Computed values

At the r²SCAN level, GaPO4 [P21] shows a net moment of 0.00 μB/atom. According to r²SCAN, ZrAu2Al2 [F-43m, no. 216] has a net moment of 0.00 μB/atom. At the r²SCAN level, ZnScO [P-3, no. 147] (remark: the magnetic order is undecided) shows a net moment of 0.02 μB/atom. At the r²SCAN level, Y8Si [P4/mmm, no. 123] shows a net moment of 0.00 μB/atom. At the r²SCAN level, GeRuO4 [C2/m] shows a net moment of 0.00 μB/atom. According to r²SCAN+rVV10, Cu3Ge2Sb5 [P1, no. 1] has a net moment of 0.00 μB/atom. According to r²SCAN+rVV10, Ni2Cr2Se5 [P63/mmc, no. 194] has a net moment of 0.00 μB/atom. According to r²SCAN, Ni2FeGe [Fm-3m, no. 225] has a net moment of 0.00 μB/atom. According to r²SCAN+rVV10, Pt2O2(SeO3) [Cmcm, no. 63] has a net moment of 0.00 μB/atom. At the r²SCAN level, Al2Ge3N4 [Pca21, no. 29] shows a net moment of 0.00 μB/atom. At the r²SCAN level, GaNbO2 [P-1, no. 2] shows a net moment of 0.00 μB/atom. According to r²SCAN, NiInGe [F-43m] has a net moment of 0.00 μB/atom. According to r²SCAN+rVV10, Cu2ZnSnO4 [Cmcm, no. 63] has a net moment of 0.00 μB/atom. At the revTPSS level, MoMn2B4 [Immm, no. 71] shows a net moment of 0.50 μB/atom. According to r²SCAN+rVV10, InAlSnO4 [P21/c, no. 14] has a net moment of 0.00 μB/atom. At the HSE level, KLiLa5MoTc4O18 [P1, no. 1] shows a net moment of 0.10 μB/atom.